Calculated properties

Calculations on BAl2N3 (space group Cm) with PBE0@PBE yield a computed Eg of 6.36 eV.
With PBE, we obtain for scandium cobalt silicide (ScCoSi) (space group Fmmm) a mean atomic volume of 14.7 Å3/atom.
Calculations on the (0001) face of lithium silver phosphide (Li2AgP) (space group P63/mmc) (3.8 Å film) with PW91 yield an electronic density of states near the Fermi level (within about 0.2 eV) of 0.051 states/eV per atom.
With PBEsol, we obtain for the (001) face of RuNiGeSi (space group P21) (14.1 Å film) a surface formation energy of 1.90 J/m2.
With PBEsol, we obtain for Ti at the Mn position in intermetallic MnFe2Co (space group P4mm) (12.5% Ti) a unit-cell edge length a of 2.796 Å, a lattice parameter c of 5.623 Å, an average distance from the dopant site to its 8 nearest neighbors of 2.459 Å and a relative change in volume per atom of 0.976 %.
Calculations on the (001) face of ordered Ge0.5Si0.5O2 (space group P21) (21.4 Å film) with r2SCAN yield an IP of 8.34 eV.
With PBEsol, we obtain for Ag4SO (space group P-43m) a computed width of the largest electronic gap close to EF of 0.656 eV and a computed E_LUMO − E_HOMO of 0.656 eV.
With SevenNet-0 (machine-learned potential), we obtain for a sheet of Ge6Te5S a ΔHf of -0.07 eV per atom.
With LDA, we obtain for the (11-20) face of InGa2SbAs2 (space group P3m1) (4.2 Å film) a surface formation energy of 0.55 J/m2.
Calculations on the (11-20) face of GaAl2PAs2 (space group P3m1) (7.9 Å film) with PBEsol yield an E_vac − E_CBM of 4.30 eV.
With PBE, we obtain for yttrium gallium oxide (YGaO3) (space group R3c) a hole conductivity effective mass (directional harmonic mean) of 2.801 m_e.
Calculations on In at the Ni position in ilmenite nickel titanate (space group R-3) (1 in 8) with r2SCAN (remark: not the ground state) yield a substitutional energy of 0.02 eV.
With PBEsol, we obtain for the (11-20) face of ilmenite cadmium metastannate (5.5 Å film) an IP of 6.73 eV.
Calculations on the (10-11) face of t-tellurium (14.8 Å film) with LDA yield a computed Eg of 0.00 eV. Experiment gives bulk Te (P3121) a band gap of 0.34 eV (direct).
Calculations on Ga at the Al position (5-fold site) in intermetallic BaAl4 (space group I4/mmm) (under +1.5% of biaxial strain in the (001) plane, 1 in 20) with rev-vdW-DF2 yield an electronic density of states near the Fermi level (within about 0.4 eV) of 0.271 states/eV per atom.
Calculations on the (110) face of zinc-blende cadmium oxide (3.5 Å film) with PBE yield an IP of 5.64 eV.
Calculations on calcium copper phosphide (CaCuP) (space group P63/mmc) with revPBE+D3(BJ) (remark: doubtful) yield an electronic density of states near the Fermi level (within about 0.2 eV) of 0.052 states/eV per atom.
With PBE+D3(BJ), we obtain for BiIn2SbTe6 (space group Cm) a mean atomic volume of 31.4 Å3/atom.
Calculations on Al3InP2As2 (space group Fmm2) with PBE+D4 (remark: doubtful: it includes the strain energy of another functional's geometry) yield a mixing energy relative to In2PAs and Al2PAs in the P-4m2 structure of 2.602 meV/atom.
Calculations on ordered W0.5Mo0.5B2 (space group R3m) with PBE (remark: doubtful: it includes the strain energy of another functional's geometry) yield a ΔHf of -0.41 eV per atom.
With PBE, we obtain for the (10-11) face of intermetallic AgAl (space group R-3m) (7.7 Å film) a vacuum work function of 4.06 eV.
Calculations on Zn at the Pt position (next to 2 Ge, 2 Ni, 2 Pt and 4 Si) in PtNiGeSi (space group Pm) (1 in 8) with PBE yield a substitutional energy of 2.02 eV.
Calculations on the (001) face of MoSi2-type Ti2Zn (5.4 Å film) with PBEsol yield a vacuum work function of 4.10 eV.
Calculations on the (010) face of ordered CdS0.25Se0.75 (space group Cm) (8.5 Å film) with PBEsol yield a surface formation energy of 0.31 J/m2.